Calculated properties

With DD-PBE0 on HSE06 geometries, we obtain for Ir<sub>Zn</sub> in wurtzite zinc oxide [P6<sub>3</sub>mc, no. 186] (charge +2, spin 1/2, about Cs symmetry, nucleus: Ir with 5 O at 1.92 to 2.07 Å, part of the defect and with the most spin) (remark: sensitive to the k-mesh) a net spin within the atom's Voronoi cell of 0.636 electrons.
With r2SCAN on HSE06 geometries, we obtain for C<sub>O</sub>–La<sub>Hf</sub> in m-hafnia (charge +2, spin 1/2, on the O site with 3 Hf at a mean 2.08 Å, about C1 symmetry, nucleus: C with 2 O at 1.40 to 1.42 Å and 2 Hf at 2.37 to 2.47 Å, part of the defect and with the most spin) (remark: in a test radical the isotropic part was over 25% off the all-electron value) an isotropic ¹³C hyperfine coupling constant of 165 MHz and an axial component b of the carbon-13 hyperfine tensor (A∥ = a + 2b) of 70.4 MHz.
With harmonic transition-state theory on RPBE//rev-vdW-DF2, we obtain for the reaction RuCl2(CO)3* + H* → RuCl(CO)3* + HCl* on Ru(0001) precovered with 9.8 H per nm² (surface cell area 1.02 nm²) (remark: the barrier may be too high, as the path starts above the reactants' lowest state; the barrier may be too low, as DFT didn't follow the whole path; DFT didn't follow the whole path; may be too fast, as any rise to the separated fragments isn't counted) a log10 k<sub>fwd</sub> (s⁻¹ per site, unit coverages) at 200 °C of 0.4, a log10 k<sub>fwd</sub> (s⁻¹ per site, unit coverages) at 300 °C of 2.6 and a log10 k<sub>fwd</sub> (s⁻¹ per site, unit coverages) at 400 °C of 4.2.
With harmonic transition-state theory on optB88-vdW//rev-vdW-DF2, we obtain for chd* → cyclo[CH<sub>2</sub>CHCHCHCHCH]* + H* on Mo(110) with 3.6 N(CH<sub>3</sub>)<sub>2</sub> nm⁻² preadsorbed (1.12 nm² cell, chd: 1,3-cyclohexadiene) (remark: the same calculation in rev-vdW-DF2 missed its lab check on clean surfaces' barriers; the layer rearranges into a higher form than its reference, and a lower one may exist; may be too fast, as any rise to the separated fragments isn't counted) a log10 of the forward rate constant in s⁻¹ at 200 °C of 10.9, a log10 of the forward rate constant in s⁻¹ at 300 °C of 11.3 and a log10 of the forward rate constant in s⁻¹ at 400 °C of 11.7.
Calculations on an O atom (bonded to 3 In at 2.06 to 2.22 Å) in amorphous In-Zn oxide (In:Zn = 5:1) (defect-free, quenched sample 7) with r2SCAN meta-GGA (remark: such values missed their lab check; a learned potential made the glass) yield a ¹⁷O QCC (C_Q) of 4.39 MHz and a quadrupolar asymmetry parameter η<sub>Q</sub> of 0.70.
With a mean-field microkinetic model on r2SCAN+rVV10//rev-vdW-DF2 (worse than guessing on published processes), we obtain for thermal ALD of NiAl on Al-terminated NiAl(100) from Ni(Me-amd)2, then AlH3(N(CH3)3) (doses: 10 Pa for 2 s then 100 Pa for 10 s, with 5 s purges, Me-amd: N,N'-dimethylacetamidinate) (remark: this model missed its lab check; growth from the precursor alone may be false; the precursor already loosens a ligand as it lands; the model has no sink for the precursor's carbon, so any that stays limits growth; saturation is unsure, as dense layers rebuild the surface; unlimited, CVD-like growth from an endless supply of gas, off the film's composition, with solid C favoured; the amount may depend on the film's assumed reach) a net per-cycle Al growth at 300 °C of 230000 atoms/nm² and a net per-cycle Ni growth at 300 °C of 130 atoms/nm².
Calculations on the reaction Al(iPr-amd)(CH3)2* → Al(iPr-amd)(CH3)* + CH3* on Al/Cu-terminated η2-CuAl(001) (axes b < c < a) (iPr-amd: N,N'-diisopropylacetamidinate) with rev-vdW-DF2 (remark: this method missed its lab check) yield an activation energy from the adsorbed reactant of 0.13 eV and an E<sub>TS</sub> − E(gas-phase reactant) of -1.11 eV.
Calculations on C on Si's site next to Ga on Si's site in α-quartz SiO2 [P3221] (in its lowest form at each charge) with HSE06 hybrid DFT (remark: the supercell may bias an open shell's anisotropy; not checked against measurements) yield a lowest eigenvalue of the elastic dipole tensor in charge state 0 (positive for lattice expansion) of -6.6 eV, an intermediate eigenvalue of the elastic dipole tensor in charge state 0 (positive for lattice expansion) of -0.8 eV and a maximum eigenvalue of the elastic dipole tensor P<sub>ij</sub> for q = 0 (positive = expansive) of 7.2 eV.
With rev-vdW-DF2, we obtain for hfac adsorbed on Al/Cu-terminated θ-CuAl2(101) (hfac: hexafluoroacetylacetonate) (remark: the surface itself rearranges) a sum of net atomic Bader charges over the adsorbate of -2.64 e, a work-function difference between the surface with and without the adsorbate, one adsorbate per 1.88 nm² of 0.18 eV and a harmonic ν<sub>max</sub> of the adsorbate of 3034 cm^-1.
Calculations on diffusion of interstitial B in tetragonal molybdenum disilicide [I4/mmm, no. 139] (at the highest saddle for diffusion in three dimensions, B next to 4 Si and 2 Mo, host Si displaced off the lattice sites) with r2SCAN meta-GGA (remark: rough, from a coarse k-mesh) yield a trace of the relaxation volume tensor of 10.8 Å³.
With HSE06 hybrid DFT, we obtain for Si<sub>In</sub>–V<sub>In</sub> in CuAu-I ordered InGaAs<sub>2</sub> (an ordered alloy, in its lowest form at each charge) (remark: not checked against measurements) a change in charged-state formation energy at E<sub>F</sub> = VBM, q = -1, hydrostatic ΔV/V = -1.5% of -267 meV, a change in charged-state formation energy at E<sub>F</sub> = VBM, q = -1, hydrostatic ΔV/V = +1.5% of 240 meV, an E<sub>form</sub>(ε<sub>biax</sub> = -2%) − E<sub>form</sub>(ε<sub>biax</sub> = 0), (001) plane, q = -1, E<sub>F</sub> = E<sub>V</sub> of -545 meV, an E<sub>form</sub>(ε<sub>biax</sub> = +2%) − E<sub>form</sub>(ε<sub>biax</sub> = 0), (001) plane, q = -1, E<sub>F</sub> = E<sub>V</sub> of 394 meV, a strain-induced shift in formation energy for the lowest-energy defect orientation, uniaxial stress along tetragonal [100], -1% strain, q = -1, E<sub>F</sub> = E<sub>VBM</sub> of -214 meV and a strain-induced shift in formation energy for the lowest-energy defect orientation, uniaxial stress along tetragonal [100], +1% strain, q = -1, E<sub>F</sub> = E<sub>VBM</sub> of 29 meV.
With optB88-vdW on rev-vdW-DF2 geometries, we obtain for an ordered monolayer of the thiol C10H5F17S (R-SH → RS* + ½ H2, R = 1H,1H,2H,2H-perfluorodecyl) on unfunctionalized TiC(100) (3.57 molecules per nm², 2 per cell) (remark: not checked against measurements) an average reaction energy per adsorbate (uncoated surface and gas as reference, negative = favourable) of -1.87 eV.